{"compound": "HfTiN2", "space_group": "Pmmn", "system": "+1.5% biaxial strain in the (001) plane, other dimensions held", "method": "PBEsol", "D(E) averaged from about 0.2 eV below to about 0.2 eV above EF [states/eV per atom]": 0.383}
{"compound": "PbSnSbBi", "space_group": "R3m", "method": "r2SCAN+rVV10", "D(E) averaged from about 0.2 eV below to about 0.2 eV above EF [states/eV per atom]": 0.495, "average band velocity magnitude at EF [10⁵ m/s]": 6.806}
{"compound": "hcp rubidium", "space_group": "P63/mmc", "method": "r²SCAN", "D(E) averaged from about 0.2 eV below to about 0.2 eV above EF [states/eV per atom]": 0.834}
{"compound": "WMo2", "space_group": "Fmmm", "system": "+1.5% biaxial strain in the (001) plane, other dimensions held", "method": "RPBE", "D(E) averaged from about 0.2 eV below to about 0.2 eV above EF [states/eV per atom]": 0.558, "average band velocity magnitude at EF [10⁵ m/s]": 7.277}
{"compound": "BaNiSnTe4", "space_group": "I-4", "method": "vdW-DF", "D(E) averaged from about 0.2 eV below to about 0.2 eV above EF [states/eV per atom]": 0.443}
{"compound": "KNaCo4Se4", "space_group": "C2/m", "system": "+1.5% biaxial strain in the (001) plane", "method": "r²SCAN", "D(E) averaged from about 0.2 eV below to about 0.2 eV above EF [states/eV per atom]": 0.446, "spin polarization around the Fermi energy [%]": 1.58, "maximum site-projected spin moment [Bohr magnetons]": 1.974}
{"compound": "Mn3Co3Pt2", "space_group": "P4mm", "system": "+2% biaxial strain in the (001) plane", "method": "rVV10", "remark": "not the ground state", "D(E) averaged from about 0.2 eV below to about 0.2 eV above EF [states/eV per atom]": 1.128, "spin polarization around the Fermi energy [%]": -35.21, "maximum site-projected spin moment [Bohr magnetons]": 3.418}
{"compound": "Ta3B2Si", "space_group": "P-3m1", "method": "PBEsol", "D(E) averaged from about 0.2 eV below to about 0.2 eV above EF [states/eV per atom]": 0.371}
{"compound": "CoAg2Cu", "space_group": "Ama2", "system": "-2% uniaxial strain along [010]", "method": "PBEsol", "D(E) averaged from about 0.2 eV below to about 0.2 eV above EF [states/eV per atom]": 0.724, "spin polarization around the Fermi energy [%]": -57.70, "maximum site-projected spin moment [Bohr magnetons]": 1.532, "strain-induced change in total energy [meV atom⁻¹]": 1.694, "uniaxial stress (+ tensile, − compressive) [GPa]": -1.944}
{"compound": "PdNiBi2", "space_group": "P-3m1", "method": "r²SCAN", "D(E) averaged from about 0.2 eV below to about 0.2 eV above EF [states/eV per atom]": 0.581, "average band velocity magnitude at EF [10⁵ m/s]": 6.616}
{"compound": "VGeSi", "space_group": "F222", "method": "revPBE", "D(E) averaged from about 0.2 eV below to about 0.2 eV above EF [states/eV per atom]": 0.613}
{"compound": "CrZnSe2", "space_group": "P3m1", "method": "PBE", "D(E) averaged from about 0.2 eV below to about 0.2 eV above EF [states/eV per atom]": 0.390, "average band velocity magnitude at EF [10⁵ m/s]": 3.017, "spin polarization around the Fermi energy [%]": 100, "maximum site-projected spin moment [Bohr magnetons]": 4.142}
{"compound": "TiCr3Se6", "space_group": "R3", "method": "rev-vdW-DF2+U", "remark": "doubtful: the average over energy may be far from the value at the Fermi level itself, and can even change the other way", "D(E) averaged from about 0.2 eV below to about 0.2 eV above EF [states/eV per atom]": 0.425, "spin polarization around the Fermi energy [%]": -32.47}
{"compound": "TaNb4N5", "space_group": "Amm2", "system": "+0.8% biaxial strain in the (001) plane", "method": "PBEsol", "D(E) averaged from about 0.2 eV below to about 0.2 eV above EF [states/eV per atom]": 0.103, "strain-induced change in total energy [meV atom⁻¹]": 2.829, "mean biaxial stress (tension positive) [GPa]": 5.736}
{"compound": "InGaNAs", "space_group": "P3m1", "method": "r²SCAN", "D(E) averaged from about 0.2 eV below to about 0.2 eV above EF [states/eV per atom]": 0.117}
{"compound": "Au4Si3", "space_group": "R-3m", "method": "PBE+D3(BJ)", "D(E) averaged from about 0.2 eV below to about 0.2 eV above EF [states/eV per atom]": 0.350}